DFT results

Task: estimate the r2SCAN+rVV10 result for C14H17NO2S3 (P-1).
Answer: average volume of carbon atoms by Bader partitioning 9.5 Å³, average volume of hydrogen atoms by Bader partitioning 6.6 Å³, average volume of oxygen atoms by Bader partitioning 17.3 Å³, average volume of nitrogen atoms by Bader partitioning 11.2 Å³ and average volume of sulfur atoms by Bader partitioning 20.7 Å³